Simulation summary

With r2SCAN+rVV10, we obtain for a loss peak (mostly the Si-O stretch of O bonded to Ge and Si) in the infrared difference spectrum (after less before, reacting groups only, field normal to the surface, 20 cm-1 line width) of the step Ge-O-H* + Hf(NMe2)4 → Ge-O-Hf(NMe2)3* + HNMe2 (earlier: GeCl4 binds at O-H and loses Cl as HCl, then H2O replaces the grafted group's Cl with OH, releasing HCl (three times)) on hydroxylated (101) face of α-cristobalite SiO2 with 4.9 OH nm⁻² present as single silanols (1.6 nm² surface cell) (remark: not checked against measurements; the product may have lower forms) an IR int. loss (normalized per cell, height-matched single line) of 250 km/mol.
With PBE0-D3(BJ)/SMD//B3LYP-D4, we obtain for the cleavage of the Si–O bond in the Al silicate model cluster SiF3-OAl(OH)2(H2O) by aqueous HF2⁻ (3 added explicit waters, c(etchant) = 1 mol/L, along the associative path) (remark: this method missed its lab check; another path, with a much lower barrier, may be taken instead; the metal has fewer neighbors than in many solids, so may react far more easily than its film; the metal may hold too few waters; forms with a further bridge, which can be much lower, were left out) a Gibbs free energy barrier at 25 °C (largest rise from the reactants or any preceding minimum) of 39.2 kJ mol⁻¹ and a per-bond log10 TST rate (rate in s⁻¹) for 1 M etchant at T = 25 °C of 5.9.
With PBEsol on r2SCAN geometries, we obtain for the recoil ejection of HfF from the surface of initially bare amorphous HfO2, with O replaced by 2 F at 2.5 per nm² (Hf at z_top − 2.83 Å (z_top = highest atom), HfF kicked as one unit along the outward normal with its shared ligands, bonded to the surface via 3 Hf-O, 3 Hf-F and 1 F-Hf, A = 1.19 nm², T = 0 K) (remark: not checked against measurements; a learned potential made the glass) a rigid separation energy of neutral HfF from the surface (no atoms relaxed) of 20.92 eV.
With DLPNO-CCSD(T)/CBS//B3LYP-D4 plus ωB97M-V/SMD solvation, we obtain for Si–Si bond oxidation in SiH(SiH3)(OH)-SiH3 (Si cluster model) by aqueous ClO⁻ (3 addl. explicit H2O, 1 M etchant, alt. path (not lowest found), stepwise oxidation) (remark: this method missed its lab check; only the oxidant's O transfer was searched, and its Cl transfer may be much faster) a Gibbs free energy barrier at 25 °C (largest rise from the reactants or any preceding minimum) of 44.2 kJ mol⁻¹.
With DD-PBE0 on HSE06 geometries, we obtain for a substitutional molybdenum impurity at the aluminum site in alpha-Al2O3 (charge 0, spin 3/2, about C3 symmetry, nucleus: Mo with 6 O at 2.03 to 2.08 Å, part of the defect and with the most spin) (remark: not checked against measurements) a ⁹⁵Mo quadrupolar coupling constant C_Q of -0.66 MHz.
With r2SCAN ΔSCF on r2SCAN+rVV10 geometries, we obtain for a surface O atom (bonded to 3 La, and to Si of the adsorbate; 0.2 Å below the adsorbate-free surface's top heavy atom) beside the adsorbed product of the step O-H* + Si2Cl6 → O-Si(SiCl3)Cl2* + HCl (SiCl3 = trichlorosilyl) on hydroxylated h-La2O3(0001) with 10.0 OH nm⁻² (0.83 nm⁻² coverage) (remark: its lab check passed, but had no case like this; one of several forms of this termination; the surface is metastable, as it has a lower form; the product may have lower forms; a little less sure, as it converged slowly) a binding energy E_b of the oxygen 1s level with respect to the vacuum level of the surface without adsorbates (calibrated to one measured line) of 533.97 eV.
Calculations on the germanium (111) surface, fully chlorine-terminated with one Cl per top Ge atom, after adsorbing 9.6 Cl per nm² (1.25 nm² supercell) with r2SCAN+rVV10 (remark: a rebuilt layer, which a real surface needn't reach) yield an avg. Bader partial charge prior to modification, surface Ge binding 1 added Cl of -0.01 e, an average Bader charge on surface Ge atoms with 1 added Cl, after surface modification of 0.48 e, a mean Ge–Ge back-bond length before modification, for back bonds that stay intact, surface Ge bonded to 1 of the added Cl of 2.450 Å and a mean Ge–Ge back-bond length after modification, intact back bonds of surface Ge bonded to 1 added Cl of 2.443 Å.
With harmonic transition-state theory on RPBE//rev-vdW-DF2, we obtain for the step H2* + Cl* → HCl* + H* on Al/Sc-terminated Al3Sc(111) at a pre-existing Cl coverage of 8.6 per nm² (supercell area of 1.16 nm²) a log10(k_f/s⁻¹) at 200 °C, per site at unit coverages of -4.8, a log10(k_f/s⁻¹) at 300 °C, per site at unit coverages of -2.3, a log10(k_f/s⁻¹) at 400 °C, per site at unit coverages of -0.5 and a log10(k_rev/s⁻¹) at 300 °C, per site at unit coverages of 4.4.
With r2SCAN-D4/SMD//B3LYP-D4, we obtain for the acid hydrolysis reaction of Si(OH)3-OTi(OH)3 with H3O⁺ (aqueous Si–O cleavage, Ti silicate cluster model) (with 3 extra explicit water molecules and 1 M etchant, via an associative route other than the lowest route identified) (remark: this method missed its lab check; the metal has fewer neighbors than in many solids, so may react far more easily than its film; the metal may hold too few waters; forms with a further bridge, which can be much lower, were left out) a Gibbs free energy barrier at 25 °C (largest rise from the reactants or any preceding minimum) of 47.5 kJ mol⁻¹.
With PW6B95-D3(BJ)//ωB97X-D3(BJ), we obtain for the reactant complex of the gas-phase oxygen transfer Rh(EtCp) + N2O → RhO(EtCp) + N2 (multiplicity = 3) (remark: not checked against measurements) a relative enthalpy at 298 K (vs. separated reactants) of -73.9 kJ mol⁻¹.
Calculations on adsorbed Al(CH3)2Cl splitting into adsorbed Al(CH3)Cl and CH3 on Al/Ni-terminated NiAl(110) predosed with 1.2 iPr-dad per nm² (1.64 nm² cell, iPr-dad: 1,4-diisopropyl-1,4-diazabutadiene) with rev-vdW-DF2 (remark: this method missed its lab check on clean surfaces' barriers) yield an activation energy (E_a) relative to the adsorbed reactant state of 0.45 eV and a transition-state level on the energy profile, with the gas-phase reactant as zero of -0.93 eV.
Calculations on a Cl atom (bonded to 3 Co of the surface; one of 3 alike) of reacted InCl3 (split into In (on Co) and 3 × Cl (on Co)) on pristine Co(0001) (1.19 nm⁻² coverage) with r2SCAN ΔSCF on r2SCAN+rVV10 geometries (remark: not checked against measurements; other products may be lower) yield a Cl 2p3/2 binding energy shift relative to Cl bonded to In in gas-phase InCl3 (work function of the adsorbate-free surface added) of -2.19 eV, a Cl 2p3/2 BE shift, initial-state part (adsorbate-free surface WF added, reference: Cl bonded to In in gas-phase InCl3) of 0.71 eV and a Cl 2p3/2 BE shift due to final-state effects, referenced to Cl bound to In in InCl3 vapor (WF of the adsorbate-free surface added to the BE) of -2.90 eV.